Crystal; Space group; Method; Remark; Energy of mixing from In and Sb in the I4/mmm structure [meV/atom]
InSb; P4/mmm, No. 123; PET-OMAD-S (machine-learned potential); doubtful: the cell and its end members may not have kept one structure; -34.66